Computed values

PBEsol+DMFT run on TiZrVTe6 in Cm, +0.8% biaxial strain in the (001) plane finished: maximum dynamically screened moment of a d shell in the paramagnetic state = 1.830 Bohr magnetons, largest unscreened (instantaneous) d-shell local moment = 2.437 Bohr magnetons, quasiparticle mass enhancement = 2.515
PBEsol+DMFT run on Ru2Pt7 in P-31m finished: maximum dynamically screened moment of a d shell in the paramagnetic state = 0.286 Bohr magnetons, largest unscreened (instantaneous) d-shell local moment = 1.624 Bohr magnetons, quasiparticle mass enhancement = 1.097
PBEsol+DMFT run on Ti2FeIr2CuGa2 in P-4m2, -1.5% biaxial strain in the (001) plane, other dimensions held finished: maximum dynamically screened moment of a d shell in the paramagnetic state = 0.842 Bohr magnetons, largest unscreened (instantaneous) d-shell local moment = 1.851 Bohr magnetons, quasiparticle mass enhancement = 1.729
PBEsol+DMFT run on trigonal CdTiSO6 in P-31c, no. 163 finished: maximum dynamically screened moment of a d shell in the paramagnetic state = 0.000 Bohr magnetons, largest unscreened (instantaneous) d-shell local moment = 1.147 Bohr magnetons
PBEsol+DMFT run on Sr3Ru2Se7 in I4/mmm finished: maximum dynamically screened moment of a d shell in the paramagnetic state = 0.326 Bohr magnetons, largest unscreened (instantaneous) d-shell local moment = 1.530 Bohr magnetons, quasiparticle mass enhancement = 1.205
PBEsol+DMFT run on orthorhombic SrCuMnGe2 in F222, no. 22, F222 site ordering (remark: not the ground state) finished: maximum dynamically screened moment of a d shell in the paramagnetic state = 2.881 Bohr magnetons, largest unscreened (instantaneous) d-shell local moment = 3.198 Bohr magnetons
PBEsol+DMFT run on tetragonal YCo2Ga2 in I4/mmm, no. 139 finished: maximum dynamically screened moment of a d shell in the paramagnetic state = 0.151 Bohr magnetons, largest unscreened (instantaneous) d-shell local moment = 1.436 Bohr magnetons, quasiparticle mass enhancement = 1.312
PBEsol+DMFT run on orthorhombic CoNiCu6 in Cmmm, no. 65 finished: maximum dynamically screened moment of a d shell in the paramagnetic state = 1.066 Bohr magnetons, largest unscreened (instantaneous) d-shell local moment = 1.694 Bohr magnetons, quasiparticle mass enhancement = 2.424
PBEsol+DMFT run on Sr3CuPtO6 in C2/c finished: maximum dynamically screened moment of a d shell in the paramagnetic state = 0.858 Bohr magnetons, largest unscreened (instantaneous) d-shell local moment = 0.944 Bohr magnetons
PBEsol+DMFT run on L12 FePd3, uniaxial strain ε = -2.4% along [110] finished: maximum dynamically screened moment of a d shell in the paramagnetic state = 2.965 Bohr magnetons, largest unscreened (instantaneous) d-shell local moment = 3.076 Bohr magnetons
PBEsol+DMFT run on YRhC in P42/mmc finished: maximum dynamically screened moment of a d shell in the paramagnetic state = 0.030 Bohr magnetons, largest unscreened (instantaneous) d-shell local moment = 1.267 Bohr magnetons, quasiparticle mass enhancement = 1.069
PBEsol+DMFT run on tetragonal FePd4Ni4 in I4/mmm, no. 139, biaxial ε∥ = -3%, (110) plane finished: maximum dynamically screened moment of a d shell in the paramagnetic state = 2.888 Bohr magnetons, largest unscreened (instantaneous) d-shell local moment = 3.016 Bohr magnetons
PBEsol+DMFT run on monoclinic Ca2RhZnO6 in C2/m, no. 12, external pressure of 2.5 GPa finished: maximum dynamically screened moment of a d shell in the paramagnetic state = 1.661 Bohr magnetons, largest unscreened (instantaneous) d-shell local moment = 2.150 Bohr magnetons
PBEsol+DMFT run on cubic VPd3 in Pm-3m, no. 221, uniaxial strain ε = +1.5% along [001] finished: maximum dynamically screened moment of a d shell in the paramagnetic state = 1.708 Bohr magnetons, largest unscreened (instantaneous) d-shell local moment = 2.426 Bohr magnetons, quasiparticle mass enhancement = 2.587
PBEsol+DMFT run on rhombohedral Ti3GaVSe8 in R3m, no. 160 finished: maximum dynamically screened moment of a d shell in the paramagnetic state = 2.018 Bohr magnetons, largest unscreened (instantaneous) d-shell local moment = 2.505 Bohr magnetons
PBEsol+DMFT run on monoclinic MgTi2N in C2/m, no. 12, lattice fixed to that of MgZr2N finished: maximum dynamically screened moment of a d shell in the paramagnetic state = 0.188 Bohr magnetons, largest unscreened (instantaneous) d-shell local moment = 1.592 Bohr magnetons, quasiparticle mass enhancement = 1.252